The (001) surface of Hf4AsN4Te in Pmmm was studied in r²SCAN, where its surface energy equals 0.59 J/m².

Within r²SCAN, ZnPd<sub>7</sub>Ca<sub>2</sub>P<sub>3</sub> in I-4m2 is found to have a magnetic moment of 0.00 μB per atom.

Within r²SCAN, the (10-10) SrLiP surface in P6<sub>3</sub>/mmc is found to have a surface energy of 0.83 J/m².

SnBeF<sub>4</sub> in Pnma was studied in r2SCAN+rVV10, where its formation energy equals -2.98 eV per atom.

Mg4Se3S in P-6m2 was studied in HSE, where its computed least direct gap equals 3.53 eV and its computed band gap with spin-orbit coupling equals 3.31 eV.

Experimentally, DyOF (phase not stated) has a density of 8.18 g/cm³. DyOF in F-43m was studied in r²SCAN, where its density equals 8.48 g/cm³ and its energy above competing phases equals 46 meV/atom.

Within r²SCAN, IrY<sub>3</sub>Te<sub>2</sub> in C2/m is found to have a computed band gap of 0.00 eV.

Within r2SCAN+U, Cu<sub>15</sub>LaCaSr<sub>39</sub>O<sub>64</sub> in P1 is found to have a density of 5.40 g/cm³.

Within r²SCAN, SrHfGeO5 in C2/c is found to have a computed band gap of 4.35 eV.

Within r²SCAN, the (110) W<sub>3</sub>B<sub>4</sub> surface in P-4m2 is found to have a surface energy of 1.56 J/m².

Within r²SCAN, ThZn<sub>2</sub>Rb<sub>2</sub>Se<sub>3</sub>S<sub>2</sub> in Cmcm is found to have a bulk modulus of 26 GPa.

the (0001) C40 Al<sub>2</sub>W surface was studied in r²SCAN, where its work function equals 4.42 eV.

BaMgPF in P4/nmm was studied in HSE, where its computed least direct gap equals 2.46 eV and its density equals 3.96 g/cm³.

Within r2SCAN+rVV10, Ta<sub>3</sub>Bi<sub>2</sub>Cs<sub>3</sub>O<sub>12</sub> in R-3m is found to have a magnetic moment of 0.00 μB per atom.

Within the study of a defect (r2SCAN, against HSE06's band edges), N substituting for O in behierite (TaBO<sub>4</sub>) is found to have a defect's formation energy in mid-gap, under the growth that favours it of 2.07 eV.

AlNaSe<sub>2</sub> in Pna2<sub>1</sub> was studied in r²SCAN, where its formation energy equals -1.22 eV per atom.

Within r2SCAN+rVV10, MoW<sub>3</sub>Pd<sub>2</sub>Zn<sub>2</sub>S<sub>16</sub> in Cmm2 (gap: G0W0, wavelength: 589, thickness: 500) is found to have a computed Kane energy of the transition across the least direct gap of 0.00 eV.

HgSn13Se26 in R-3 was studied in r2SCAN+rVV10, where its elongation of the equilibrium shape equals 1, its flatness of the equilibrium shape equals 2.5, its share of the equilibrium shape on its main form of face equals 50 %, its mean surface energy of the equilibrium shape equals 0.30 J/m², its formation energy of a 5 nm particle equals -0.328 eV per atom and its sphericity of the equilibrium shape equals 0.81.

the (110) Hf<sub>2</sub>Al<sub>2</sub>Ca<sub>3</sub>SiO<sub>12</sub> surface in I4<sub>1</sub>/acd was studied in r²SCAN (remark: perhaps lowered by a distortion), where its surface energy equals 2.67 J/m².

TaHfLaO<sub>6</sub> in P2<sub>1</sub>2<sub>1</sub>2<sub>1</sub> was studied in r²SCAN, where its computed band gap equals 4.53 eV.

Sc<sub>5</sub>Te<sub>6</sub>Se<sub>2</sub> in C2/m was studied in GGA-PBEsol, where its volume equals 27.6 Å³ per atom.

Sc<sub>4</sub>Sb<sub>2</sub>N<sub>3</sub> in P-3m1 was studied in r²SCAN, where its magnetic moment equals 0.00 μB per atom.

An interstitial H atom in GeSi<sub>8</sub>C<sub>9</sub> in I-4m2 was studied in r2SCAN+rVV10, against HSE06's band edges, where its defect's deepest level, from the nearer band edge equals 0.48 eV, its defect's donor level, below the conduction-band bottom equals 0.48 eV and its defect's acceptor level, above the valence-band top equals 1.79 eV.

The (0001) surface of Hf3TaWSi3N in P-6c2 was studied in r²SCAN, where its surface energy equals 2.46 J/m².